When an In atom (with a share of the trapped electrons; neighbours O at 2.13, 2.27, 2.31, 2.34 and 2.49 Å; nearest metal Zn at 2.78 Å; 1.79 Å from the defect) at an O vacancy with one H 2.3 Å away (charge -1; as H on metal; the missing O was bonded to 1 In and 2 Zn; the metals nearest to the vacant site are Zn at 1.5 Å, Zn at 1.6 Å, In at 1.8 Å, In at 3.0 Å and In at 3.7 Å) in amorphous In-Zn oxide (In:Zn = 5:1) is calculated with LAK ΔSCF on r²SCAN geometries (remark: not checked against measurements; a learned potential made the glass; it may ionize in a larger cell; metals trap two of the electrons, and in HSE06 such forms are almost never as stable as charge +1; without the cell's charged background, about 0.2 eV higher per unit of positive charge), the core-electron binding energy shift ΔCEBE of In 3d from the In mean in the defect-free film is -0.34 eV.